In₈TeSeS₆ (Cm)
functional: r²SCAN+D3(BJ)-ATM
directionally averaged hole effective mass (harmonic mean): 0.887 mₑ

Y₅Sc₃In₄N₁₂ (I4̄m2)
functional: GGA-PBEsol
calculated band-gap energy: 0.4 eV

MgSnSb₂ (R3m), neutral vacant Sn site, 28-atom supercell, elemental reference states
functional: r²SCAN+rVV10
remark: doubtful: it includes the strain energy of another functional's geometry
formation energy E_f: 1.7 eV

(100) TiSe surface (Pnma), film thickness 6.4 Å
functional: GGA-PBE
density of states within about 0.2 eV of the Fermi energy: 0.840 states/eV per atom

(001) pyrite-type CuS₂ surface, film thickness 8.6 Å
functional: r²SCAN+D3(BJ)
work function Φ: 5.3 eV

(001) Sb₂O₃ surface (Pccn), film thickness 10.8 Å
functional: GGA-PBE
remark: doubtful: it includes the strain energy of another functional's geometry
specific surface energy: 0.8 J/m^2

(001) FeB-type TiSi surface, film thickness 5.0 Å
functional: GGA-PBEsol
specific surface energy: 2.7 J/m^2

Ti3Pt2NiGe3 (I-4m2)
functional: MACE-MPA-0 (machine-learned potential)
remark: without LO-TO splitting
highest optical phonon frequency at Γ: 250 1/cm

LaPt₂Zn (P6₃/mmc)
functional: GGA-PBE
density of states within about 0.4 eV of the Fermi energy: 0.456 states/eV per atom

(110) PtPdZn₂ surface (Cmcm), film thickness 10.4 Å
functional: GGA-PBEsol
mean nearest-neighbour (NN) spacing: 2.565 Å
film thickness (nucleus to nucleus): 8.995 Å
shortest interatomic distance d_min: 2.501 Å

(101̄0) AlInO₃ surface (P6₃/mmc), film thickness 11.3 Å
functional: r2SCAN meta-GGA
CBM depth below vacuum: 3.8 eV

anti-rutile Ti₂N
functional: GGA-PBE
a-axis lattice constant: 4.953 Å
unit cell dimension c: 3.033 Å
measured: a = 4.945, c = 3.034 Å (rutile)

ordered Hf₀.₅Ti₀.₅Si (P2₁/m), substitutional Sb impurity at the Si site (next to 4 Hf, 2 Si and 3 Ti), on 1 of 16 sublattice sites
functional: GGA-PBE
substitution energy: 2.1 eV

Ge₃SSeTe (P3m1), neutral antisite Ge on the S sublattice, 24-atom supercell, elemental reference states
functional: DFT-LDA
formation energy E_f: 1.5 eV

MoReSe₂S₂, 2D slab
functional: GGA-PBE
density of states within about 0.4 eV of the Fermi energy: 0.423 states/eV per atom
mixing enthalpy ΔH_mix with respect to MoReS₄ and MoReSe₄ in the same 2D structure: -3.185 meV per atom

MgTiO₃, (0001)-oriented film, thickness ≈ 9 Å, Ge substituted for the outermost Mg
functional: GGA-PBEsol
CBM depth below vacuum: 3.7 eV